First-principles data

crystal & space group & system & theory & formation energy with Fermi level at valence band top (charge +1) [eV] & formation energy with Fermi level at valence band top (charge 0) [eV] \\
\hline
Hg$_2$P$_2$O$_7$·2H$_2$O & P$\bar{1}$ & Mg$_{\mathrm{Hg}}$ center, site 2i at 0.19 0.23 0.02, in equilibrium with the phases into which the crystal would decompose & r2SCAN with HSE06 band edges & -0.23 & 0.68 \\